{"formula": "orthorhombic Hg3GeTe5", "sg": "C2221, no. 20", "xc": "G0W0@r2SCAN (with r2SCAN's spin-orbit coupling added)", "theoretical lowest direct G₀W₀ quasiparticle gap including SOC [eV]": 0.69, "theoretical minimum direct gap minus fundamental gap from G0W0 with spin-orbit coupling [eV]": 0.00}